{"formula": "Cs2CaI3Cl", "sg": "Immm", "xc": "GGA-PBEsol", "K0 [GPa]": 15}
{"formula": "As1 Cd2 Ge2 P2 Sb1", "sg": "C2, #5", "xc": "PET-OMat-S (machine-learned potential)", "lowest ω_opt(Γ) (< 0 if imaginary) [1/cm]": 46.11}